At the TASK on r²SCAN geometries level, SnO$_2$ (P42/mnm) doped on the Sn site at an atomic ratio Mo/(Mo+Sn) of 6.25% (1.7×10²¹ cm⁻³) (periodic array of neutral dopants, at the undoped r2SCAN lattice, no spin-orbit coupling) (remark: not checked against measurements) shows a mean energy of the second-lowest majority-spin Mo d level in the conduction band (above the valence band edge) of 6.23 eV, a bottom of the second-lowest majority-spin Mo d level in the conduction band (above the valence band edge) of 5.86 eV, a top of the second-lowest majority-spin Mo d level in the conduction band (above the valence band edge) of 6.40 eV, a filling of the second-lowest majority-spin Mo d level in the conduction band of 0.0 % and a share on Mo of the second-lowest majority-spin Mo d level in the conduction band of 42 %.